First-principles data

DFT (LDA) predicts that orthorhombic In2NiIr2Zr3Mg (space group Amm2, orthorhombic) has an average volume per atom of 17.5 Å³ per atom.

DFT-HSE06 predicts that tetragonal CrSrF4 (space group I4/mcm, tetragonal) (magnetic ordering: ferromagnetic) has a formation energy of -3.48 eV atom⁻¹.

rev-vdW-DF2 predicts that hexagonal elemental nitrogen (space group P6_3/mmc, hexagonal) ((0001) plane strained biaxially by -1%) has a me* of 1.76 mₑ.

rVV10 gives monoclinic C6H21GaN3P (space group Cc, monoclinic) an average volume per atom of 8.9 Å³ per atom.

DFT-r2SCAN predicts that TaSn2 (space group P6422) has a bulk elastic modulus of 128 GPa.

PBEsol+DMFT gives rhombohedral Al9CoRuMo (space group R3, rhombohedral) a largest screened d-shell local moment in the paramagnetic phase of 0.721 μ_B, a largest instantaneous d-electron local moment of 1.724 μ_B and a quasiparticle mass enhancement of 2.118.

r²SCAN+rVV10 gives monoclinic C5FeS5 (space group C2/c, monoclinic) (4 GPa) (remark: doubtful: two programs disagree under rVV10) a me* of 4.13 mₑ.

HSE06+D3 gives monoclinic Pt2ZrS6 (space group C2/m, monoclinic) (ε_[010] = -0.5%, uniaxial) a length of lattice vector a of 13.39 angstrom, a lattice parameter b of 3.548 angstrom, a c-axis lattice parameter of 7.991 angstrom, a ρ of 6.131 g/cm3, an average nearest-neighbor distance ⟨dNN⟩ of 2.397 angstrom and a shortest S–X distance (X in the first shell) of 2.345 angstrom.

HSE06+D3 gives tetragonal BiLiO2 (space group P4/nmm, tetragonal) a calculated Eg (direct) of 1.722 eV and a median energy of optical transitions of 5.794 eV.

PET-OMat-S (machine-learned potential) gives trigonal Sn3Cu3Pd4Ni2 (space group P3m1, trigonal) a frequency of the lowest Γ-point optical mode (negative values denote imaginary frequencies) of 23.01 cm⁻¹.

DFT-HSE06 gives trigonal CuNi2Sc3 (space group P-3m1, trigonal) a calculated bandgap of 0.00 eV.

DFT-PBEsol predicts that tetragonal Au3Mg2Ba (space group P4/mmm, tetragonal) has a VRH shear modulus G of 27.71 GPa, an E_Hill of 72.96 GPa, a single-crystal elastic constant C11 of 78.83 GPa, a single-crystal elastic constant C12 of 49.56 GPa, a single-crystal elastic constant C13 of 56.19 GPa and a single-crystal elastic constant C33 of 140.3 GPa.